Calculated properties

[ωB97X-D3(BJ)] gaseous PhSH, name: benzenethiol: stockholder (Hirshfeld) charge on the SH group = 0.02 e, Hirshfeld charge q of the C atom without C–H bonds = -0.03 e, least positive Hirshfeld partial charge among the CH groups = -0.01 e, highest q_Hirshfeld among the CH groups = 0.00 e